Calculated properties

At the B2GP-PLYP-D3(BJ)//ωB97X-D3(BJ) level, gaseous IrF (name: iridium monofluoride) (remark: not checked against measurements; includes a large, rough spin-orbit shift; spin-contaminated) shows a vertical detachment energy of the anion of 2.04 eV.
At the B2GP-PLYP-D3(BJ)//ωB97X-D3(BJ) level, gaseous IrClBr3 (name: tribromochloroiridium) (remark: not checked against measurements) shows a vertical detachment energy of the anion of 4.44 eV.
At the r2SCAN-D4//ωB97X-D3(BJ) level, gaseous Rh(NH2) (name: amidorhodium) (remark: not checked against measurements; not a one-electron transition, so may not be a spectrum's first strong band) shows a vertical detachment energy of the anion of 0.96 eV.
According to r2SCAN-D4//ωB97X-D3(BJ), gaseous CoF(CO)3 (name: tricarbonylfluorocobalt) (remark: not checked against measurements) has a vertical detachment energy of the anion of 2.48 eV.
According to PBE0-D3(BJ)//ωB97X-D3(BJ), gaseous Zr(SH) (name: (sulfanyl)zirconium) (remark: not checked against measurements) has a vertical detachment energy of the rearranged anion of 1.52 eV.
According to CCSD(T)//ωB97X-D3(BJ), gaseous Se(NH2)2 (name: diamidoselenium) (remark: not checked against measurements; the ion is at best metastable) has a vertical detachment energy of the anion of 1.20 eV.
At the B2GP-PLYP-D3(BJ)//ωB97X-D3(BJ) level, gaseous Co(OMe) (name: methoxocobalt) (remark: not checked against measurements) shows a vertical detachment energy of the anion of 1.40 eV.
At the PBE0-D3(BJ)//ωB97X-D3(BJ) level, gaseous AlCl3(PMe3) (name: trichloro(trimethylphosphine)aluminium) (remark: not checked against measurements; the ion is at best metastable) shows a vertical electron detachment energy of the weakly bound anionic fragment complex of 2.91 eV.
According to r2SCAN-D4//ωB97X-D3(BJ), gaseous Al(NH3) (name: amminealuminium) (remark: not checked against measurements) has a vertical electron detachment energy of the weakly bound anionic fragment complex of 0.73 eV.
According to ωB97M-V//ωB97X-D3(BJ), gaseous MnI(CO) (name: carbonyliodomanganese) (remark: not checked against measurements; spin-contaminated; probably a little low, as the bonds to iodine come out too short) has a vertical detachment energy of the anion of 1.56 eV.
According to CCSD(T)//ωB97X-D3(BJ), gaseous SrI (name: strontium monoiodide) (remark: not checked against measurements; probably a little low, as the bonds to iodine come out too short) has a vertical detachment energy of the anion of 1.31 eV.
At the ωB97M-V//ωB97X-D3(BJ) level, gaseous SeCl(NEtMe) (name: chloro(ethylmethylamido)selenium) (remark: not checked against measurements; spin-contaminated) shows a vertical electron detachment energy of the weakly bound anionic fragment complex of 4.19 eV.
According to ωB97M-V//ωB97X-D3(BJ), gaseous Si(CH2tBu)F3 (name: trifluoro(neopentyl)silane) (remark: not checked against measurements; the ion is at best metastable) has a vertical detachment energy of the anion of 1.59 eV.
At the PBE0-D3(BJ)//ωB97X-D3(BJ) level, gaseous SiH3Cl (name: chlorosilane) (remark: not checked against measurements; the ion is at best metastable) shows a vertical detachment energy of the anion of 1.89 eV.
According to ωB97M-V//ωB97X-D3(BJ), gaseous Co(CO)(NO) (name: carbonyl(nitrosyl)cobalt) (remark: not checked against measurements; spin-contaminated; not a one-electron transition, so may not be a spectrum's first strong band) has a vertical detachment energy of the anion of 1.96 eV.
At the CCSD(T)//ωB97X-D3(BJ) level, gaseous IrI(CO) (name: carbonyliodoiridium) (remark: not checked against measurements; probably a little low, as the bonds to iodine come out too short) shows a vertical detachment energy of the anion of 3.54 eV.
According to CCSD(T)//ωB97X-D3(BJ), gaseous MnO2Cl (name: chlorodioxomanganese) (remark: not checked against measurements; a ground state's spin is unsure) has a vertical detachment energy of the anion of 3.96 eV.
At the PBE0-D3(BJ)//ωB97X-D3(BJ) level, gaseous Zr(MeCp) (name: (methylcyclopentadienyl)zirconium) (remark: not checked against measurements) shows a vertical detachment energy of the anion of 0.60 eV.
According to CCSD(T)//ωB97X-D3(BJ), gaseous C3F6 (name: hexafluoropropene) (remark: not checked against measurements) has a vertical detachment energy of the anion of 1.75 eV.
According to CCSD(T)//ωB97X-D3(BJ), gaseous RuF2(NH2) (name: amidodifluororuthenium) (remark: not checked against measurements) has a vertical detachment energy of the anion of 2.20 eV.
According to B2GP-PLYP-D3(BJ)//ωB97X-D3(BJ), gaseous CoI (name: cobalt monoiodide) (remark: not checked against measurements; includes a large, rough spin-orbit shift; a ground state's spin is unsure; probably a little low, as the bonds to iodine come out too short) has a vertical detachment energy of the anion of 1.02 eV.
At the r2SCAN-D4//ωB97X-D3(BJ) level, gaseous Zr(OEt)2 (name: diethoxozirconium) (remark: not checked against measurements) shows a vertical detachment energy of the anion of 0.54 eV.
At the PBE0-D3(BJ)//ωB97X-D3(BJ) level, gaseous TiOI (name: iodooxotitanium) (remark: not checked against measurements; probably a little low, as the bonds to iodine come out too short) shows a vertical detachment energy of the anion of 1.72 eV.
According to B2GP-PLYP-D3(BJ)//ωB97X-D3(BJ), gaseous TaCl2(OH) (name: dichloro(hydroxo)tantalum) (remark: not checked against measurements) has a vertical detachment energy of the anion of 1.42 eV.
At the PBE0-D3(BJ)//ωB97X-D3(BJ) level, gaseous TiH2 (name: titanium dihydride) (remark: not checked against measurements; a ground state's spin is unsure; not a one-electron transition, so may not be a spectrum's first strong band) shows a vertical detachment energy of the anion of 0.74 eV.
At the B2GP-PLYP-D3(BJ)//ωB97X-D3(BJ) level, gaseous Mn(CO)2 (name: dicarbonylmanganese) (remark: not checked against measurements; a ground state's spin is unsure; spin-contaminated) shows a vertical detachment energy of the anion of 0.37 eV.
At the ωB97M-V//ωB97X-D3(BJ) level, gaseous GeH3I (name: iodogermane) (remark: not checked against measurements; probably a little low, as the bonds to iodine come out too short) shows a vertical detachment energy of the anion of 2.15 eV.
At the r2SCAN-D4//ωB97X-D3(BJ) level, gaseous Ru(Me-amd) (name: (N,N'-dimethylacetamidinato)ruthenium) (remark: not checked against measurements) shows a vertical detachment energy of the anion of 0.75 eV.
At the r2SCAN-D4//ωB97X-D3(BJ) level, gaseous HfI(NMe2)3 (name: tris(dimethylamido)iodohafnium) (remark: not checked against measurements; probably a little low, as the bonds to iodine come out too short; the ion is at best metastable) shows a vertical detachment energy of the anion of 1.07 eV.
According to r2SCAN-D4//ωB97X-D3(BJ), gaseous GaMe3(NH3) (name: amminetrimethylgallium) (remark: not checked against measurements; the ion is at best metastable) has a vertical electron detachment energy of the weakly bound anionic fragment complex of 0.90 eV.
According to B2GP-PLYP-D3(BJ)//ωB97X-D3(BJ), gaseous As(NH2) (name: amidoarsenic) (remark: not checked against measurements) has a vertical detachment energy of the anion of 0.67 eV.
At the ωB97M-V//ωB97X-D3(BJ) level, gaseous ZnMeF (name: fluoro(methyl)zinc) (remark: not checked against measurements; the ion is at best metastable) shows a vertical detachment energy of the anion of 0.86 eV.